Computed values

With a collision-limit estimate on ωB97M(2)//PBE0-D3(BJ), we obtain for the gas-phase reaction [Hf(OiPr)4]2 → 2 Hf(OiPr)4 (remark: not checked against measurements) a log10 of the upper limit to the high-pressure-limit rate constant (s⁻¹) at 200 °C of 6.0, a log10 of the upper limit to the high-pressure-limit rate constant (s⁻¹) at 300 °C of 9.3 and a log10 of the upper limit to the high-pressure-limit rate constant (s⁻¹) at 400 °C of 11.5.
Calculations on the gas-phase reaction VO(OEt)3 → VO(OEt)2 + OEt with a collision-limit estimate on ωB97M(2)//PBE0-D3(BJ) (remark: not checked against measurements) yield a log10 of the upper limit to the high-pressure-limit rate constant (s⁻¹) at 200 °C of -21.8, a log10 of the upper limit to the high-pressure-limit rate constant (s⁻¹) at 300 °C of -14.5 and a log10 of the upper limit to the high-pressure-limit rate constant (s⁻¹) at 400 °C of -9.4.